First-principles data

Task: estimate the r2SCAN result for K2Dy4Cu4S9 [C2/m] (remark: 4f moments left out).
Answer: net magnetic moment μ 0.00 μ_B/atom

Task: estimate the PBEsol result for ReBe2 [Fd-3m].
Answer: net magnetic moment μ 0.00 μ_B/atom

Task: estimate the r2SCAN result for SiOS [I212121].
Answer: net magnetic moment μ 0.00 μ_B/atom

Q: What does r2SCAN+rVV10 give for zirconium(IV) bromide [P21/c]?
A: The net magnetic moment μ is 0.00 μ_B/atom.

Q: What does r2SCAN give for V2Fe4H [P4/mmm]?
A: The net magnetic moment μ is 1.04 μ_B/atom.

Q: What does r2SCAN+rVV10 give for Rb2Cu2TiS4 [P42/mcm]?
A: The net magnetic moment μ is 0.00 μ_B/atom.

Q: What does r2SCAN+rVV10 give for Ba3Mn2Cd4Sb6 [P-3m1]?
A: The net magnetic moment μ is 0.00 μ_B/atom.

Task: estimate the r2SCAN result for SrPb2N2 [P-3m1].
Answer: net magnetic moment μ 0.00 μ_B/atom